Q: What does PBE0-D3(BJ)/SMD//B3LYP-D4 give for the Si–N bond-breaking step in wet etching of silicon nitride by aqueous HF in the presence of H₃O⁺ (SiH-NH at one corner of a Si₄(NH)₆ cage cluster, H at the others) (3 extra explicit H2O, [preassociated etchant] = 1 M, associative mechanism) (remark: this method missed its lab check; in ωB97M-V/SMD the path only runs downhill; ωB97M-V's Si-N barriers are far below those from measured etch rates)?
A: The maximum Gibbs energy rise from the reactants or any minimum to a later transition state at 25 °C is 1.2 kJ mol⁻¹ and the lg(k/s⁻¹) per bond from Eyring theory at 25 °C and c(preassociated etchant) = 1 mol/L is 12.6.

Q: What does LDA give for Sc-doped polar orthorhombic HfO₂ (Pca2₁) with Sc on 6.25% of cation sites and charge-compensating vacancies on 1.56% of O sites (unstressed, disorder represented by a single Hf₃₀Sc₂O₆₃ quasirandom cell)?
A: The tr(ε^S)/3 (static, relative) is 21.0, the εa at fixed strain (static, long axis) is 18.8, the static dielectric constant along b at fixed strain is 22.7 and the static dielectric constant along the polar c axis at fixed strain is 21.4.